Calculated properties

We ran r2SCAN meta-GGA on antisite arsenic on the gallium sublattice next to zinc incorporated on the gallium sublattice in GaAs (q = +1) (remark: such values missed their lab check; one k-point can split like atoms by about 0.3 eV) and found that its initial-state As 3d core-level shift ΔEB with respect to the perfect crystal for the atom at 1.4 Å from the defect centre is 0.75 eV, its initial-state As 3d core-level shift ΔEB with respect to the perfect crystal for the atom at 2.0 Å from the defect centre is 2.39 eV, its initial-state As 3d core-level binding energy shift relative to the pristine crystal, averaged over 2 atoms at 3.2 Å from the defect center (lower value of 2 inequivalent site types at that distance) is -0.13 eV, its arsenic 3d initial-state chemical shift in binding energy, referenced to the perfect lattice and averaged over the 2 atoms in the higher-valued of 2 distinct sets lying 3.2 Å from the centre of the defect is 1.00 eV, its initial-state As 3d core-level shift ΔEB with respect to the perfect crystal for the atom at 4.2 Å from the defect centre is -0.13 eV and its initial-state As 3d core-level shift ΔEB with respect to the perfect crystal for the atom at 4.3 Å from the defect centre is 1.01 eV. When copper incorporated on the aluminum sublattice in AlAs (q = -2) is calculated with r2SCAN meta-GGA (remark: such values missed their lab check; one k-point can split like atoms by about 0.3 eV), the initial-state As 3d core-level shift (CLS) in binding energy vs. pristine bulk, mean over 4 atoms 2.4 Å from the defect centre is -1.15 eV.